{"formula": "ZrSe3 monolayer/As(0001)", "xc": "r2SCAN+rVV10 with HSE06 band edges", "remark": "this method failed a lab check: a barrier's change between two contacts, against spectra", "barrier height ΦBn [eV]": 0.414, "barrier height ΦBp [eV]": 0.81}
{"formula": "MgS/Zn0.4375Cd0.5625S on ZnSe(001)", "xc": "HSE06+SOC", "CBM of Zn0.4375Cd0.5625S relative to MgS [eV]": -1.114, "VBM of MgS relative to Zn0.4375Cd0.5625S [eV]": -0.911, "calculated bandgap of MgS [eV]": 4.539, "calculated bandgap of Zn0.4375Cd0.5625S [eV]": 2.514}
{"formula": "NdCd(110) (Pm-3m)/NaI(100) (Fm-3m)", "xc": "r2SCAN+rVV10 with HSE06 band edges", "remark": "this method failed a lab check: a barrier's change between two metals on one substrate; 4f levels left out", "barrier height ΦBn [eV]": 0.91, "barrier height ΦBp [eV]": 3.56}
{"formula": "ScNiGa2 on c-BN(001)", "xc": "r²SCAN", "interface energy per unit area [J/m2]": 3.14}
{"formula": "Os(0001) on TaN-ended Ta2N(−12−11) (ε-Fe2N structure)", "xc": "r2SCAN+rVV10", "work of separation (WoS) [J/m2]": 5.12, "metal–substrate work of adhesion Wa (not exceeding 2σ_metal) [J/m2]": 5.12, "contact angle [°]": 66, "interfacial distance [angstrom]": 2.18}
{"formula": "Ga0.5625Al0.4375As/Al0.5625Ga0.4375P0.8125Sb0.1875 heterojunction, coherently strained to (001)-oriented GaAs", "xc": "HSE06+SOC", "CBM of Al0.5625Ga0.4375P0.8125Sb0.1875 relative to Ga0.5625Al0.4375As [eV]": -0.357, "VBM of Ga0.5625Al0.4375As relative to Al0.5625Ga0.4375P0.8125Sb0.1875 [eV]": 0.076, "calculated bandgap of Ga0.5625Al0.4375As [eV]": 1.916, "calculated bandgap of Al0.5625Ga0.4375P0.8125Sb0.1875 [eV]": 1.634}
{"formula": "B_Si at the NiSi(100)/Si(111) interface", "case": "1.3×10¹⁴ per cm²", "xc": "HSE", "remark": "a nearly equal site gives another shift; an idealized interface; the same calculation in r2SCAN failed its lab check", "ΔSBH for electrons (doped − undoped) [eV]": 0.08}
{"formula": "Im-3m Fe(110) on Pmc21 ScAlN2(110) [wurtzite (10-10)]", "xc": "r2SCAN+rVV10", "remark": "this method failed a lab check: work of separation", "work of interfacial separation [J/m2]": 2.62}
{"formula": "GaAs/Ge0.875Si0.125 heterojunction, coherently strained to (110)-oriented Ge", "xc": "HSE06+SOC", "VBM of GaAs relative to Ge0.875Si0.125 [eV]": -0.501, "calculated bandgap of GaAs [eV]": 1.306, "calculated bandgap of Ge0.875Si0.125 [eV]": 0.767}
{"formula": "GaP/GaAs0.375P0.625 on GaP(001)", "xc": "HSE06+SOC", "CBM of GaAs0.375P0.625 relative to GaP [eV]": -0.011, "VBM of GaP relative to GaAs0.375P0.625 [eV]": -0.317, "calculated bandgap of GaP [eV]": 2.218, "calculated bandgap of GaAs0.375P0.625 [eV]": 1.890}
{"formula": "InAlAs2(001)/ZrGe interface", "xc": "r²SCAN", "interface energy per unit area [J/m2]": 0.47}
{"formula": "a-Nb2Ti2O9 deposited on InGaAs2", "xc": "r²SCAN", "remark": "a learned potential made the glass; this method failed its lab check", "density ρ of the insulating film [g/cm3]": 3.200, "ε∞ of the gate dielectric": 3.854}